LAK gives CaRb2Cl2I2 (I4/mmm) an E_f of -2.27 eV/atom.